Calculated properties

r2SCAN with spin–orbit coupling gives holes in La2O2(O2) (C2/m) a Seebeck coefficient at 600 K and a carrier concentration of 1e+18 cm⁻³ of 830 μV/K, a Seebeck coefficient at 600 K and a carrier concentration of 1e+19 cm⁻³ of 632 μV/K, a Seebeck coefficient at 600 K and a carrier concentration of 1e+20 cm⁻³ of 434 μV/K and a Seebeck coefficient at 600 K and a carrier concentration of 1e+21 cm⁻³ of 240 μV/K.

r2SCAN+rVV10 gives Al2Se2S (C2/m) (at 300 K) a 100 × F_cubic/F_harmonic at classical thermal displacements of 17, a 4ph percentage of the scattering rate of heat-carrying modes of 7 and a percent of lattice heat conduction due to interband phonon tunneling of 4.